Compound, Case, Method, Remark, Result
amorphous In-Ga-Zn oxide (In:Ga:Zn = 10:1:1), "In atom (bonded to 5 O; to 6 O without the defect; 2.48 Å from the defect) at an O vacancy (charge +2; the missing O was bonded to 4 In; nearest metals In at 2.3 Å, In at 2.5 Å, In at 2.5 Å, In at 3.1 Å and In at 3.6 Å)", HSE06 on r2SCAN geometries, "such values missed their lab check, which had only other elements; a learned potential made the glass", indium-115 quadrupolar coupling C_Q 386 MHz
one C atom on free-standing monolayer h-BN with a Stone-Wales defect, "the relaxed defect's two sides differ, and one is called the upper, at the transition state for passing through", r2SCAN+rVV10, bonds of the sheet break open; the atom heals the defect, "membrane deformation energy 6.38 eV; total magnetic moment 2 Bohr magnetons; maximum magnitude of an atomic moment opposed to the main moment, PAW-sphere integrated 0.34 Bohr magnetons; max. local moment magnitude (PAW sphere) 0.78 Bohr magnetons"